DFT results

4H-SiC, N-on-C substitution adjacent to a C-site vacancy (N(C)–V(C)), on the hexagonal site of C and the quasi-cubic site of C, net spin 0 μB at charge +1 and 1 μB at charge 0, in a metastable form at charge +1 by HISS (remark: such barriers missed their lab check, and real ones can be far lower) -> Marcus capture barrier (electron capture at charge +1) 0.46 eV, classical capture barrier from the configuration-coordinate curves (hole capture at charge 0) 1.18 eV, Marcus capture barrier (hole capture at charge 0) 0.73 eV